DFT results

HSE06 on r2SCAN geometries run on amorphous InGaZnO₄ with a low mass density of 5.24 g cm⁻³, O atom (bonded to 2 In and 1 Ga; 3.41 Å from the defect) at an O vacancy (charge +2; the missing O was bonded to 1 In, 1 Ga and 1 Zn; nearest metals Ga at 2.1 Å, In at 2.4 Å, Zn at 2.4 Å, Zn at 2.8 Å and In at 3.2 Å) (remark: such values missed their lab check; a learned potential made the glass) finished: ¹⁷O QCC (C_Q) = 5.36 MHz